TiAuAl (P63/mmc), (11-24) surface by r2SCAN+rVV10 => workfunction 4.22 eV
α-Ti (P63/mmc), (20-23) surface by r2SCAN+rVV10 => workfunction 3.80 eV; vs measured: Ti (P63/mmc): work function = 4.33 eV (clean surface in vacuum)
Sc6MgRu5 (Immm), (011) surface by r²SCAN => workfunction 3.33 eV
tetragonal Ir<sub>2</sub>FeTh (P4/mmm, #123), (100) slab by r²SCAN => workfunction 2.61 eV
O'3-NiNaO<sub>2</sub>, (10-1) slab by GGA-PBEsol => workfunction 3.92 eV
GdCuAl (P-62m), (10-10) surface by r²SCAN => workfunction 2.96 eV
orthorhombic Mn<sub>6</sub>Mo<sub>5</sub>Si<sub>8</sub> (Pnma, #62), (001) slab by r²SCAN => workfunction 4.53 eV
orthorhombic Zr<sub>2</sub>Te (Pnma, #62), (100) slab by r²SCAN => workfunction 3.79 eV